Computed values

MACE-MPA-0 (machine-learned potential) predicts that Ga3YO6 [R3, no. 146] (-2% isotropic strain within the (0001) plane) has a total energy per atom referenced to zero strain of 10.34 meV per atom and an average in-plane stress (σ_xx + σ_yy)/2 (tensile > 0) of -7.651 GPa. PBEsol gives GeSiO4 [I41md, no. 109] (+1% isotropic strain within the (001) plane) a total energy per atom referenced to zero strain of 1.938 meV per atom and an average in-plane stress (σ_xx + σ_yy)/2 (tensile > 0) of 4.025 GPa. rigid-ion Morse (force field) gives ZnMgO2 [P3m1, no. 156] (-0.75% isotropic strain within the (0001) plane) a total energy per atom referenced to zero strain of 0.660 meV per atom and an average in-plane stress (σ_xx + σ_yy)/2 (tensile > 0) of -1.221 GPa. LDA gives a sheet of PtAsF (+1.5% uniaxial strain in its plane, at right angles to a shortest lattice vector) a total energy per atom referenced to zero strain of 0.972 meV per atom and a uniaxial stress as force per unit width (positive for tension) of 0.633 N/m. rev-vdW-DF2 gives ScGe2SbTe5 [P3m1, no. 156] (+1% isotropic strain within the (0001) plane) a total energy per atom referenced to zero strain of 1.488 meV per atom and an average in-plane stress (σ_xx + σ_yy)/2 (tensile > 0) of 0.817 GPa. GFN1-xTB (tight binding) predicts that SnGeSi [Pmm2, no. 25] (uniaxial [001] strain of +0.75%) has a total energy per atom referenced to zero strain of 0.275 meV per atom and a uniaxial tensile stress (negative in compression) of 0.357 GPa. PET-MAD-S 1.6 (machine-learned potential) gives MoVZrSi6 [P2, no. 3] (-0.8% isotropic strain within the (001) plane) a total energy per atom referenced to zero strain of 2.292 meV per atom and an average in-plane stress (σ_xx + σ_yy)/2 (tensile > 0) of -3.297 GPa. MACE-MPA-0 (machine-learned potential) gives ZnMg6O7 [R-3m, no. 166] (uniaxial [11-20] strain of +1%) a total energy per atom referenced to zero strain of 0.779 meV per atom and a uniaxial tensile stress (negative in compression) of 2.546 GPa. PBEsol predicts that Sn2SSe [R-3m] (-1.5% biaxial strain in the (11-20) plane, other dimensions held) has a total energy per atom referenced to zero strain of 4.860 meV per atom and an average in-plane stress (σ_xx + σ_yy)/2 (tensile > 0) of -2.082 GPa. PBE gives aluminum orthoniobate (AlNbO4) [Pnc2, no. 30] (-2.25% isotropic strain within the (100) plane) a total energy per atom referenced to zero strain of 12.88 meV per atom and an average in-plane stress (σ_xx + σ_yy)/2 (tensile > 0) of -9.150 GPa. PBEsol gives CuAu-I ordered GaInAs2 (+0.75% isotropic strain within the (001) plane) a total energy per atom referenced to zero strain of 0.747 meV per atom and an average in-plane stress (σ_xx + σ_yy)/2 (tensile > 0) of 0.649 GPa. PET-OMat-S (machine-learned potential) predicts that MoTaZr2C4 [C2/m, no. 12] (-1.5% isotropic strain within the (100) plane) has a total energy per atom referenced to zero strain of 8.900 meV per atom and an average in-plane stress (σ_xx + σ_yy)/2 (tensile > 0) of -8.299 GPa. SevenNet-0 (machine-learned potential) gives Fe6PtNi [P4/mmm] (-1.5% uniaxial strain along [100], other dimensions held) a total energy per atom referenced to zero strain of 3.341 meV per atom and a uniaxial tensile stress (negative in compression) of -5.921 GPa. PET-OMat-S (machine-learned potential) gives zincblende cadmium(II) selenide [F-43m, no. 216] (uniaxial [001] strain of +1.5%) a total energy per atom referenced to zero strain of 0.592 meV per atom and a uniaxial tensile stress (negative in compression) of 0.416 GPa. r²SCAN predicts that InSc4N5 [I4/m, no. 87] (-1% isotropic strain within the (001) plane) has a total energy per atom referenced to zero strain of 3.382 meV per atom and an average in-plane stress (σ_xx + σ_yy)/2 (tensile > 0) of -4.408 GPa. PBE gives Ge7Si [Pmm2, no. 25] (-1.5% isotropic strain within the (100) plane) a total energy per atom referenced to zero strain of 4.875 meV per atom and an average in-plane stress (σ_xx + σ_yy)/2 (tensile > 0) of -2.259 GPa.